net ALD reaction MoCl₄(g) + 4 SiH₄(g) → MoSi₂(s) + 8 H₂(g) + 2 SiCl₂(g) / RPBE//rev-vdW-DF2 (remark: this method missed its lab check, putting depositions too far uphill) / reaction energy (electronic) -0.87 eV / free energy change of the reaction at 200 °C, 1 bar of each gas -3.79 eV / free energy change of the reaction at 300 °C, 1 bar of each gas -4.33 eV / free energy change of the reaction at 400 °C, 1 bar of each gas -4.89 eV
the reaction 1/2 [RhCl(CO)2]2(g) + HCHO(g) → Rh(s) + 3 CO(g) + 1/2 H2(g) + HCl(g) / rev-vdW-DF2 (remark: this method missed its lab check, putting depositions too far uphill) / reaction energy (electronic) 2.01 eV / free energy change of the reaction at 200 °C, 1 bar of each gas -0.22 eV / free energy change of the reaction at 300 °C, 1 bar of each gas -0.63 eV / free energy change of the reaction at 400 °C, 1 bar of each gas -1.03 eV
deposition of solid Mo from MoF₅ vapor and 5/8 equiv of gaseous Si₂H₆ with 5/4 SiF₄ and 15/8 H₂ as gaseous byproducts / RPBE//rev-vdW-DF2 (remark: this method missed its lab check, putting depositions too far uphill) / reaction energy (electronic) -5.19 eV / free energy change of the reaction at 200 °C, 1 bar of each gas -5.69 eV / free energy change of the reaction at 300 °C, 1 bar of each gas -5.78 eV / free energy change of the reaction at 400 °C, 1 bar of each gas -5.88 eV
the reaction Ru(CH2CHCHCH2)(PhEt)(g) + 24 H2O(g) → Ru(s) + 12 CO2(g) + 32 H2(g), PhEt: ethylbenzene / rev-vdW-DF2 (remark: this method missed its lab check, putting depositions too far uphill) / reaction energy (electronic) 10.72 eV / free energy change of the reaction at 200 °C, 1 bar of each gas -4.57 eV / free energy change of the reaction at 300 °C, 1 bar of each gas -6.59 eV / free energy change of the reaction at 400 °C, 1 bar of each gas -8.69 eV
reaction 3 Rh(acac)3(g) + 4/3 Si3H8(g) → Rh3Si4(s) + 9 CH3CCH(g) + 63/8 CH2CO(g) + 9/4 CO2(g) + 16/3 H2(g) + 45/8 H2O(g), acac: acetylacetonate / rev-vdW-DF2 (remark: this method missed its lab check, putting depositions too far uphill) / reaction energy (electronic) 22.37 eV / free energy change of the reaction at 200 °C, 1 bar of each gas 0.59 eV / free energy change of the reaction at 300 °C, 1 bar of each gas -3.46 eV / free energy change of the reaction at 400 °C, 1 bar of each gas -7.49 eV
reaction Ti(CH3)2Cp2(g) + 7 AlH3(N(CH3)3)(g) → Al3Ti(s) + 2 AlCp(g) + 2 AlH2(CH3)(g) + 7 N(CH3)3(g) + 17/2 H2(g) / r²SCAN+rVV10//rev-vdW-DF2 (remark: this method missed its lab check, putting depositions too far uphill) / reaction energy (electronic) 4.71 eV / free energy change of the reaction at 200 °C, 1 bar of each gas -3.19 eV / free energy change of the reaction at 300 °C, 1 bar of each gas -4.70 eV / free energy change of the reaction at 400 °C, 1 bar of each gas -6.21 eV
reaction TaF₅(g) + 13/2 SiH₃Cl(g) → TaSi₂(s) + 5/4 SiF₄(g) + 13/4 SiH₂Cl₂(g) + 13/2 H₂(g) / RPBE//rev-vdW-DF2 (remark: this method missed its lab check, putting depositions too far uphill) / reaction energy (electronic) -2.08 eV / free energy change of the reaction at 200 °C, 1 bar of each gas -3.61 eV / free energy change of the reaction at 300 °C, 1 bar of each gas -3.89 eV / free energy change of the reaction at 400 °C, 1 bar of each gas -4.18 eV
reaction Ti(C6H6)2(g) + Si2Cl6(g) + 3 H2(g) → TiSi2(s) + 2 C6H6(g) + 6 HCl(g) / RPBE//rev-vdW-DF2 (remark: this method missed its lab check, putting depositions too far uphill) / reaction energy (electronic) 2.00 eV / free energy change of the reaction at 200 °C, 1 bar of each gas -0.09 eV / free energy change of the reaction at 300 °C, 1 bar of each gas -0.53 eV / free energy change of the reaction at 400 °C, 1 bar of each gas -0.95 eV
reaction Ir(acac)3(g) + 57/4 O2(g) → Ir(s) + 9 CO2(g) + 6 CO(g) + 21/2 H2O(g), acac: acetylacetonate / optB88-vdW//rev-vdW-DF2 (remark: this method missed its lab check, putting depositions too far uphill) / reaction energy (electronic) -52.01 eV / free energy change of the reaction at 200 °C, 1 bar of each gas -59.57 eV / free energy change of the reaction at 300 °C, 1 bar of each gas -61.09 eV / free energy change of the reaction at 400 °C, 1 bar of each gas -62.60 eV
the reaction 3 IrCl(CO)3(g) + 13 SiH2I2(g) → Ir3Si5(s) + 13/2 SiI4(g) + 3/2 SiCl2(g) + 9 CO(g) + 13 H2(g) / r²SCAN+rVV10//rev-vdW-DF2 (remark: this method missed its lab check, putting depositions too far uphill) / reaction energy (electronic) 0.39 eV / free energy change of the reaction at 200 °C, 1 bar of each gas -7.40 eV / free energy change of the reaction at 300 °C, 1 bar of each gas -8.83 eV / free energy change of the reaction at 400 °C, 1 bar of each gas -10.27 eV
the reaction 3 Al(CH3CH(CH2)CH3)3(g) + RhF6(g) → RhAl(s) + 2 AlF3(g) + 9 CH3C(CH2)CH3(g) + 9/2 H2(g) / r²SCAN+rVV10//rev-vdW-DF2 (remark: this method missed its lab check, putting depositions too far uphill) / reaction energy (electronic) -10.19 eV / free energy change of the reaction at 200 °C, 1 bar of each gas -19.67 eV / free energy change of the reaction at 300 °C, 1 bar of each gas -21.37 eV / free energy change of the reaction at 400 °C, 1 bar of each gas -23.06 eV
reaction 1/2 [NiCl2]2(g) + H2(g) → Ni(s) + 2 HCl(g) / optB88-vdW//rev-vdW-DF2 (remark: this method missed its lab check, putting depositions too far uphill) / reaction energy (electronic) -0.75 eV / free energy change of the reaction at 200 °C, 1 bar of each gas -0.92 eV / free energy change of the reaction at 300 °C, 1 bar of each gas -0.96 eV / free energy change of the reaction at 400 °C, 1 bar of each gas -1.00 eV
reaction Ir(C2H4)2Cp(g) + 4 AlH(CH3)2(g) → IrAl(s) + AlCp(g) + 2 Al(CH3)3(g) + 2 C2H4(g) + H2(g) + 2 CH4(g) / optB88-vdW//rev-vdW-DF2 (remark: this method missed its lab check, putting depositions too far uphill) / reaction energy (electronic) -4.23 eV / free energy change of the reaction at 200 °C, 1 bar of each gas -5.57 eV / free energy change of the reaction at 300 °C, 1 bar of each gas -5.87 eV / free energy change of the reaction at 400 °C, 1 bar of each gas -6.16 eV
reaction Si3H8(g) → 3 Si(s) + 4 H2(g) / RPBE//rev-vdW-DF2 (remark: not checked against measurements) / reaction energy (electronic) -0.21 eV / free energy change of the reaction at 200 °C, 1 bar of each gas -1.63 eV / free energy change of the reaction at 300 °C, 1 bar of each gas -1.89 eV / free energy change of the reaction at 400 °C, 1 bar of each gas -2.16 eV
reaction Co(CO)3(NO)(g) + 9/4 SiH3Cl(g) → CoSi2(s) + 1/4 SiCl2(g) + 3 CO(g) + 7/4 HCl(g) + NH3(g) + H2O(g) / rev-vdW-DF2 (remark: this method missed its lab check, putting depositions too far uphill) / reaction energy (electronic) -0.49 eV / free energy change of the reaction at 200 °C, 1 bar of each gas -2.58 eV / free energy change of the reaction at 300 °C, 1 bar of each gas -3.05 eV / free energy change of the reaction at 400 °C, 1 bar of each gas -3.51 eV
the reaction Cu(acac)2(g) + 28/9 Al(CH3)3(g) → CuAl2(s) + 10/9 Al(acac)(CH3)2(g) + 8/9 CH2CCHCCH(g) + 16/9 CO(g) + 4/3 H2(g) + 16/3 CH4(g), acac: acetylacetonate / RPBE//rev-vdW-DF2 (remark: this method missed its lab check, putting depositions too far uphill) / reaction energy (electronic) -0.58 eV / free energy change of the reaction at 200 °C, 1 bar of each gas -4.47 eV / free energy change of the reaction at 300 °C, 1 bar of each gas -5.18 eV / free energy change of the reaction at 400 °C, 1 bar of each gas -5.88 eV
the reaction WBr5(g) + 3/2 Si3H8(g) → WSi2(s) + 5/2 SiBr2(g) + 6 H2(g) / optB88-vdW//rev-vdW-DF2 (remark: this method missed its lab check, putting depositions too far uphill) / reaction energy (electronic) -0.60 eV / free energy change of the reaction at 200 °C, 1 bar of each gas -4.17 eV / free energy change of the reaction at 300 °C, 1 bar of each gas -4.84 eV / free energy change of the reaction at 400 °C, 1 bar of each gas -5.51 eV
the reaction Ni(dmap)2(g) + 4 SiH2I2(g) → NiSi2(s) + 2 CH3N(CH3)CH2C(CH3)O(g) + 2 SiI4(g) + 5 H2(g), dmap: 1-dimethylamino-2-propoxide / optB88-vdW//rev-vdW-DF2 (remark: this method missed its lab check, putting depositions too far uphill) / reaction energy (electronic) 0.00 eV / free energy change of the reaction at 200 °C, 1 bar of each gas -2.95 eV / free energy change of the reaction at 300 °C, 1 bar of each gas -3.47 eV / free energy change of the reaction at 400 °C, 1 bar of each gas -4.00 eV
reaction 2 Ru(chd)(CO)3(g) + Si3H8(g) → Ru2Si3(s) + 2 C6H6(g) + 6 CO(g) + 6 H2(g), chd: 1,3-cyclohexadiene / rev-vdW-DF2 (remark: this method missed its lab check, putting depositions too far uphill) / reaction energy (electronic) 1.45 eV / free energy change of the reaction at 200 °C, 1 bar of each gas -6.07 eV / free energy change of the reaction at 300 °C, 1 bar of each gas -7.43 eV / free energy change of the reaction at 400 °C, 1 bar of each gas -8.79 eV
the reaction 2 TaCl5(g) + 13/2 [AlH(CH3)2]2(g) → Ta2Al(s) + 5 Al(CH3)3(g) + 4 Al(CH3)2Cl(g) + 3 Al(CH3)Cl2(g) + 13/2 H2(g) / RPBE//rev-vdW-DF2 (remark: this method missed its lab check, putting depositions too far uphill) / reaction energy (electronic) -0.77 eV / free energy change of the reaction at 200 °C, 1 bar of each gas -8.36 eV / free energy change of the reaction at 300 °C, 1 bar of each gas -9.82 eV / free energy change of the reaction at 400 °C, 1 bar of each gas -11.29 eV
the reaction 2 Rh(CH2CHCH2)(CO)2(g) + 5 Al(CH3)3(g) → Rh2Al5(s) + 21/2 C2H2(g) + 4 CO(g) + 17 H2(g) / optB88-vdW//rev-vdW-DF2 (remark: this method missed its lab check, putting depositions too far uphill) / reaction energy (electronic) 27.80 eV / free energy change of the reaction at 200 °C, 1 bar of each gas 10.30 eV / free energy change of the reaction at 300 °C, 1 bar of each gas 7.41 eV / free energy change of the reaction at 400 °C, 1 bar of each gas 4.49 eV
reaction Sc(acac)3(g) + 6 Al(CH3)3(g) → Al3Sc(s) + 3 Al(acac)(CH3)2(g) + 4 CH3CCH(g) + 10 H2(g), acac: acetylacetonate / rev-vdW-DF2 (remark: this method missed its lab check, putting depositions too far uphill) / reaction energy (electronic) 9.31 eV / free energy change of the reaction at 200 °C, 1 bar of each gas 2.92 eV / free energy change of the reaction at 300 °C, 1 bar of each gas 1.92 eV / free energy change of the reaction at 400 °C, 1 bar of each gas 0.90 eV
reaction Ru(Me-amd)2(CO)2(g) + 6 Al(C2H5)3(g) → RuAl6(s) + 2 CH3CHNCH3(g) + 13 C2H4(g) + 6 C2H6(g) + 2 CO(g) + 2 NH3(g), Me-amd: N,N'-dimethylacetamidinate / optB88-vdW//rev-vdW-DF2 (remark: this method missed its lab check, putting depositions too far uphill) / reaction energy (electronic) 6.26 eV / free energy change of the reaction at 200 °C, 1 bar of each gas -5.93 eV / free energy change of the reaction at 300 °C, 1 bar of each gas -8.28 eV / free energy change of the reaction at 400 °C, 1 bar of each gas -10.56 eV
the reaction Al(CH3CH(CH2)CH3)3(g) + Ni(EtCp)2(g) → NiAl(s) + 2 cyclo[C(CHCH3)CHCHCHCH](g) + 3 CH3C(CH2)CH3(g) + 5/2 H2(g) / RPBE//rev-vdW-DF2 (remark: this method missed its lab check, putting depositions too far uphill) / reaction energy (electronic) 1.16 eV / free energy change of the reaction at 200 °C, 1 bar of each gas -3.40 eV / free energy change of the reaction at 300 °C, 1 bar of each gas -4.20 eV / free energy change of the reaction at 400 °C, 1 bar of each gas -5.01 eV
reaction Ta((CH3)3CN)(N(CH3)2)3(g) + 3 Al(CH3)3(g) → Al3Ta(s) + CH3C(CH2)CH3(g) + 3 CH3NCH2(g) + 4 C2H4(g) + HCN(g) + 7 H2(g) / rev-vdW-DF2 (remark: this method missed its lab check, putting depositions too far uphill) / reaction energy (electronic) 10.19 eV / free energy change of the reaction at 200 °C, 1 bar of each gas 1.73 eV / free energy change of the reaction at 300 °C, 1 bar of each gas 0.28 eV / free energy change of the reaction at 400 °C, 1 bar of each gas -1.17 eV
reaction 2 RuAl(s) + Ru(chd)(CO)3(g) → Al2O3(s) + 3 Ru(s) + 7 C(s) + 2 CH4(g), chd: 1,3-cyclohexadiene / rev-vdW-DF2 (remark: this method missed its lab check, putting depositions too far uphill) / reaction energy (electronic) -11.37 eV / free energy change of the reaction at 200 °C, 1 bar of each gas -11.20 eV / free energy change of the reaction at 300 °C, 1 bar of each gas -11.16 eV / free energy change of the reaction at 400 °C, 1 bar of each gas -11.09 eV
reaction 1/4 [CuCl]4(g) + 1/2 N2H4(g) → Cu(s) + 1/2 NHNH(g) + HCl(g) / rev-vdW-DF2 (remark: this method missed its lab check, putting depositions too far uphill) / reaction energy (electronic) 0.54 eV / free energy change of the reaction at 200 °C, 1 bar of each gas -0.02 eV / free energy change of the reaction at 300 °C, 1 bar of each gas -0.10 eV / free energy change of the reaction at 400 °C, 1 bar of each gas -0.19 eV
reaction Mo(s) + O2(g) → MoO2(s) / rev-vdW-DF2 (remark: not checked against measurements) / reaction energy (electronic) -6.27 eV / free energy change of the reaction at 200 °C, 1 bar of each gas -5.32 eV / free energy change of the reaction at 300 °C, 1 bar of each gas -5.13 eV / free energy change of the reaction at 400 °C, 1 bar of each gas -4.94 eV
the reaction NbH3Cp2(g) + 2 SiH4(g) → NbSi2(s) + 5 C2H2(g) + 11/2 H2(g) / rev-vdW-DF2 (remark: this method missed its lab check, putting depositions too far uphill) / reaction energy (electronic) 9.69 eV / free energy change of the reaction at 200 °C, 1 bar of each gas 3.93 eV / free energy change of the reaction at 300 °C, 1 bar of each gas 2.86 eV / free energy change of the reaction at 400 °C, 1 bar of each gas 1.77 eV
the reaction Ti(N(CH3)2)3Cp(g) + 1/2 [AlCl3]2(g) + 7/2 H2(g) → TiAl(s) + CpH(g) + 3 HN(CH3)2(g) + 3 HCl(g) / optB88-vdW//rev-vdW-DF2 (remark: this method missed its lab check, putting depositions too far uphill) / reaction energy (electronic) 5.66 eV / free energy change of the reaction at 200 °C, 1 bar of each gas 4.20 eV / free energy change of the reaction at 300 °C, 1 bar of each gas 3.83 eV / free energy change of the reaction at 400 °C, 1 bar of each gas 3.49 eV
the reaction 4 Al3Ti(s) + TiCpCl3(g) → 5 TiC(s) + 11 Al(s) + 1/2 [AlCl3]2(g) + 5/2 H2(g) / optB88-vdW//rev-vdW-DF2 (remark: this method missed its lab check, putting depositions too far uphill) / reaction energy (electronic) -2.92 eV / free energy change of the reaction at 200 °C, 1 bar of each gas -4.77 eV / free energy change of the reaction at 300 °C, 1 bar of each gas -5.02 eV / free energy change of the reaction at 400 °C, 1 bar of each gas -5.27 eV
the reaction 9/2 [Cu(Me-amd)]2(g) + 9 [Al(CH3)2Cl]2(g) → Cu9Al4(s) + 9 Al(Me-amd)Cl2(g) + 5 Al(CH3)3(g) + 21 CH3(g), Me-amd: N,N'-dimethylacetamidinate / optB88-vdW//rev-vdW-DF2 (remark: this method missed its lab check, putting depositions too far uphill) / reaction energy (electronic) 29.65 eV / free energy change of the reaction at 200 °C, 1 bar of each gas 10.80 eV / free energy change of the reaction at 300 °C, 1 bar of each gas 7.34 eV / free energy change of the reaction at 400 °C, 1 bar of each gas 3.95 eV